We ran DFT-PBEsol on Ta substituting for Cu at the Σ5 (310)[001] symmetric tilt grain boundary in θ-CuAl2 (one solute atom per 0.91 nm²) (remark: not checked against measurements; a lower, rearranged form isn't counted) and found that its segregation energy from a substitutional site in bulk CuAl2 (negative if bound) (most stable site) is -0.39 eV.